Computed values

Cr4SnTe8 (R-3m, rhombohedral)
functional: r2SCAN+rVV10
magnetisation: 0.34 T
spin polarisation at Fermi level: 40 %

CaLa2YS4 (P2/m, monoclinic)
functional: r2SCAN
remark: metallic, and in good metals electrons carry most of the heat
bulk over shear modulus: 1.74
longitudinal sound speed: 5.53 km/s
transverse sound speed: 3.15 km/s
mean sound speed: 3.50 km/s
Debye temperature: 363 K
minimum lattice thermal conductivity: 0.80 W/(m K)